{"compound": "Ti5PdSb2", "space_group": "I4/mcm", "method": "GGA-PBE", "atomic volume [Å^3/atom]": 18.0}
{"compound": "Mn2MoO5", "space_group": "I41/amd", "method": "r2SCAN+U+rVV10", "atomic volume [Å^3/atom]": 14.0}
{"compound": "CeNiAs", "space_group": "P-6m2", "method": "r²SCAN", "atomic volume [Å^3/atom]": 19.5}
{"compound": "YBiCl6", "space_group": "P-6", "method": "r2SCAN+rVV10", "atomic volume [Å^3/atom]": 24.2}
{"compound": "dibarium ferrite", "space_group": "Pbam", "method": "r2SCAN+U", "atomic volume [Å^3/atom]": 14.4}
{"compound": "NaLi2MgAlS4", "space_group": "Cc", "method": "r2SCANh", "atomic volume [Å^3/atom]": 19.4}
{"compound": "MgVSiO4", "space_group": "Imma", "method": "r2SCAN+U", "atomic volume [Å^3/atom]": 9.7}
{"compound": "RhSCl", "space_group": "P-3m1", "method": "r2SCAN+rVV10", "atomic volume [Å^3/atom]": 18.6}